DFT results

PBEsol+D3 gives CuMgO2 [P4/mmm, #123] (remark: doubtful: it includes the strain energy of another functional's geometry) an alloy formation enthalpy from the Fm-3m parent compounds MgO and CuO of -30.80 meV atom⁻¹.

r²SCAN-L predicts that Cu3MgO4 [Pm-3m, #221] (remark: doubtful: the cell and its end members may not have kept one structure) has an alloy formation enthalpy from the Fm-3m parent compounds MgO and CuO of -18.91 meV atom⁻¹.